Simulation summary

Ni$_{0.75}$Mg$_{0.25}$Ta$_{2}$O$_{6}$ in P4$_{2}$/mnm, chemically disordered alloy by r2SCAN+U -> average magnitude of the local Ni spin moment (atomic spheres) 1.71 μB
(110) B2 HoRh surface, top layer HoRh, then HoRh by r2SCAN meta-GGA -> surface formation energy 1.47 J/m²
AlAs$_{8}$Ga$_{7}$ in F$\bar{4}$3m, As on the Al site ($\mathrm{As_{Al}}$) by HSE06 hybrid DFT (remark: further charges may be stable) -> double donor level (2+/+) above E$_{v}$ 0.53 eV, double donor level (2+/+) below E$_{c}$ 0.93 eV, donor level (+/0) above E$_{v}$ 0.94 eV, donor level (+/0) below E$_{c}$ 0.52 eV
(110) B$_{2}$O$_{4}$V surface in C2/c, top layer O, then B by r2SCAN+U -> calculated E$_{gap}$ at the surface 2.61 eV
Ca$_{3}$Ga$_{4}$O$_{9}$ in Cmm2, neutral O vacancy ($\mathrm{V_{O}}$), 4d position, fractional coordinates 0.1, 0, 0.34, O-rich chemical potential by r2SCAN meta-GGA -> defect formation enthalpy ΔH$_{f}$ 4.10 eV
(001) AlBa$_{4}$Zn$_{3}$ surface in Pmm2, top layer Ba, then Zn and Zn by r2SCAN meta-GGA -> work function 1.93 eV
Ir$_{3}$Se$_{8}$ in R$\bar{3}$, dilute limit of Hf doping by r2SCAN meta-GGA (remark: it replaces Ir; with a chemical potential of -1.3 eV for the replaced atom) -> solution energy E$_{sol}$ (elemental solute reference) -2.70 eV
InNTi$_{2}$ MAX phase, N diffusing interstitially, path: the easiest by r2SCAN on a learned potential's paths -> activation barrier for hopping 1.13 eV